DFT results

We ran HSE06 hybrid DFT on Ru₂Ta (I4/mmm) (remark: doubtful: it includes the strain energy of another functional's geometry) and found that its ΔE_f is -0.11 eV per atom.
When TaTi₅ (P6̄2m) is calculated with DFT (PBEsol), the density of states within about 0.2 eV of the Fermi energy is 1.491 states/eV per atom.
When BLi₂N₂Na (I4/mmm) is calculated with DFT (PBEsol) (remark: doubtful), the hole effective mass m_h* harmonically averaged over directions is 1.045 mₑ.
When CuTa₂Zr₂ (I4/mmm) is calculated with DFT (PBEsol), the in-plane ρλ product is 7.376 10⁻¹⁶ Ω m², the bulk resistivity × MFP, c direction is 15.90 10⁻¹⁶ Ω m², the Poisson's ratio (Voigt–Reuss–Hill average) is 0.356, the v_L (polycrystal) is 4.261 km/s, the v_t (polycrystal) is 2.014 km/s and the Debye characteristic temperature from elastic data is 256.4 K.
When PbHg4SeTe4 (R3m) is calculated with DFT (PBEsol), the ΔE_f is -0.13 eV per atom.
We ran r2SCAN meta-GGA on GeMoSi₃V (Cm) (ε_biax = +3% in the (100) plane) and found that its average volume per atom is 14.1 A^3/atom.
We ran DFT (PBEsol) on magnesium chromate(VI) (MgCrO₄) (Cmcm) and found that its ΔE_f is -2.19 eV per atom. Measurements on MgCrO4 (phase not stated) find a formation enthalpy of -318.3 kcal/mol, or -2.3 eV/atom.
When LaMgPd₂Zn (I4̄m2) is calculated with r2SCAN+SOC, the density of states within about 0.2 eV of the Fermi energy is 0.467 states/eV per atom.